Computed values

crystal, case, theory, remark, result
amorphous oxide of In and Ga in the atomic ratio 1:5, "Ga atom (bonded to 4 O; 3.98 Å from the defect) at an O vacancy holding one H (charge +1; as H on metal; the missing O was bonded to 1 In and 2 Ga; nearest metals Ga at 1.6 Å, In at 2.3 Å, Ga at 2.7 Å, Ga at 2.9 Å and Ga at 3.2 Å)", LAK on r2SCAN geometries, such values missed their lab check; a learned potential made the glass; includes a lasting rearrangement of the glass, nuclear quadrupole coupling constant C_Q of ⁷¹Ga 12.1 MHz
amorphous In-Ga oxide (In:Ga = 1:1), "Ga atom (bonded to 4 O at 1.82 to 1.93 Å), defect-free, quenched sample 6", HSE06 on r2SCAN geometries, such values missed their lab check; a learned potential made the glass, nuclear quadrupole coupling constant C_Q of ⁷¹Ga 19.7 MHz
amorphous oxide of Ga and Zn in the atomic ratio 2:1, "Ga atom (bonded to 4 O; 3.11 Å from the defect) at an O vacancy holding one H (charge -1; as H on metal; the missing O was bonded to 2 Ga and 1 Zn; nearest metals Ga at 1.6 Å, Zn at 1.8 Å, Ga at 3.1 Å, Zn at 3.4 Å and Ga at 3.5 Å)", LAK on r2SCAN geometries, such values missed their lab check; a learned potential made the glass; metals trap two of the electrons, nuclear quadrupole coupling constant C_Q of ⁷¹Ga 17.9 MHz
amorphous Ga-Zn oxide (Ga:Zn = 5:1), "Ga atom (bonded to 4 O at 1.81 to 1.90 Å), defect-free, quenched sample 8", HSE06 on r2SCAN geometries, such values missed their lab check; a learned potential made the glass, nuclear quadrupole coupling constant C_Q of ⁷¹Ga -18.5 MHz
"amorphous multicomponent oxide with In, Ga and Zn cations in a mole ratio of 2:3:1", "Ga atom (bonded to 4 O at 1.83 to 1.86 Å), pristine, quenched model 8", HSE06 on r2SCAN geometries, such values missed their lab check; a learned potential made the glass, nuclear quadrupole coupling constant C_Q of ⁷¹Ga 10.4 MHz
"amorphous multicomponent oxide with In, Ga and Zn cations in a mole ratio of 1:4:1", "Ga atom (bonded to 4 O; 2.47 Å from the defect) at an O vacancy (charge +2; the missing O was bonded to 1 In and 2 Ga; nearest metals In at 1.8 Å, Ga at 2.2 Å, Ga at 2.5 Å, In at 3.2 Å and Ga at 3.5 Å)", LAK on r2SCAN geometries, such values missed their lab check; a learned potential made the glass; includes a lasting rearrangement of the glass, nuclear quadrupole coupling constant C_Q of ⁷¹Ga -14.8 MHz
amorphous oxide of In and Ga in the atomic ratio 1:2, "Ga atom (bonded to 5 O; 3.81 Å from the defect) at an O vacancy (charge +2; the missing O was bonded to 3 Ga; nearest metals Ga at 1.8 Å, Ga at 2.1 Å, Ga at 2.8 Å, In at 3.1 Å and Ga at 3.5 Å)", r²SCAN, such values missed their lab check; a learned potential made the glass, nuclear quadrupole coupling constant C_Q of ⁷¹Ga -10.1 MHz; quadrupolar asymmetry 0.85
"amorphous multicomponent oxide with In, Ga and Zn cations in a mole ratio of 3:2:1", "Ga atom (bonded to 4 O; 2.80 Å from the defect) at an O vacancy holding one H (charge +1; as H on metal; the missing O was bonded to 1 In, 2 Ga and 1 Zn; nearest metals Ga at 1.8 Å, In at 2.0 Å, Ga at 2.6 Å, Zn at 3.1 Å and Ga at 3.2 Å)", r²SCAN, such values missed their lab check; a learned potential made the glass, nuclear quadrupole coupling constant C_Q of ⁷¹Ga 9.0 MHz; quadrupolar asymmetry 0.20
non-crystalline Ga2O3, "Ga atom (bonded to 4 O at 1.82 to 1.96 Å), pristine, quenched model 7", HSE06 on r2SCAN geometries, "such values missed their lab check; a learned potential made the glass; the sign means little, as η is near 1", nuclear quadrupole coupling constant C_Q of ⁷¹Ga 26.8 MHz
non-crystalline InGaZnO4, "Ga atom (bonded to 4 O; 3.51 Å from the defect) at an O vacancy with one H 4.2 Å away (charge -1; as H on metal; the missing O was bonded to 2 In, 1 Ga and 1 Zn; the metals nearest to the vacant site are In at 1.6 Å, In at 2.0 Å, Zn at 2.2 Å, Ga at 3.3 Å and Ga at 3.4 Å)", LAK on r2SCAN geometries, "such values missed their lab check; a learned potential made the glass; metals trap two of the electrons, and in HSE06 such forms are almost never as stable as charge +1", nuclear quadrupole coupling constant C_Q of ⁷¹Ga -10.9 MHz
"amorphous multicomponent oxide with In, Ga and Zn cations in a mole ratio of 2:1:2", "Ga atom (bonded to 4 O; 3.51 Å from the defect) at an O vacancy (charge +2; the missing O was bonded to 2 In, 1 Ga and 1 Zn; nearest metals Ga at 1.6 Å, Zn at 1.9 Å, In at 2.5 Å, In at 2.7 Å and In at 3.3 Å)", LAK on r2SCAN geometries, such values missed their lab check; a learned potential made the glass; includes a lasting rearrangement of the glass, nuclear quadrupole coupling constant C_Q of ⁷¹Ga -8.8 MHz
amorphous oxide of In and Ga in the atomic ratio 2:1, "Ga atom (with a share of the trapped electrons; neighbours O at 1.85, 1.88 and 1.90 Å; nearest metal In at 2.62 Å; 2.1 Å from the defect) at an O vacancy holding one H (charge -1; as H on metal; the missing O was bonded to 1 In and 2 Ga; nearest metals In at 1.5 Å, Ga at 2.1 Å, Ga at 2.1 Å, In at 3.2 Å and Ga at 3.4 Å)", LAK on r2SCAN geometries, "such values missed their lab check; a learned potential made the glass; the structure isn't a minimum in HSE06; it may ionize in a larger cell; metals trap two of the electrons, and in HSE06 such forms are almost never as stable as charge +1", nuclear quadrupole coupling constant C_Q of ⁷¹Ga -12.0 MHz; quadrupolar asymmetry 0.46